First-principles data

Calculations on tetragonal AlCuAg<sub>2</sub> in P4/mmm, tetragonal with EAM (force field) yield an elastic stiffness coefficient c<sub>44</sub> of 56.27 GPa, a maximum zone-centre vibrational frequency of the computational cell of 272.9 cm^-1, a ν<sub>H</sub> of 0.351, a polycrystalline longitudinal elastic wave velocity v<sub>l</sub> of 4.687 km/s, a polycrystalline shear wave velocity of 2.244 km/s and an elastic Debye temperature θ<sub>D</sub> of 299.5 K. With MACE-MPA-0 (machine-learned potential), we obtain for hexagonal WSiC<sub>2</sub> in P6<sub>3</sub>mc, hexagonal an elastic stiffness coefficient c<sub>44</sub> of 79.88 GPa and a maximum zone-centre vibrational frequency of the computational cell of 697.8 cm^-1.